ScTi4N5 (I4/m) / DFT (r2SCAN) / volume: 9.8 Å³ per atom
rhombohedral NiMo(BO3)2 (R-3) / r2SCAN+U / magnetic moment: 0.00 μB per atom
monoclinic Zn3ZrTi2N6 (Cc) / r2SCANh / static dielectric constant: 17.4
monoclinic K4Tl8La4SeS11 (Pm) / DD-RSH-CAM with spin-orbit coupling / theoretical band gap: 2.48 eV
Cs2InGaTe4 (I-42m) / r2SCAN+rVV10 / bulk modulus: 20 GPa
tetragonal NiAl9 (P4/mmm) / DFT (r2SCAN) / magnetic moment: 0.00 μB per atom
GeSiB5 (Cm) / G₀W₀@r2SCAN, before the exciton / theoretical band gap by G0W0, before the exciton: 2.14 eV
ZrNiGe half-Heusler / DFT (PBEsol) / bulk modulus: 152 GPa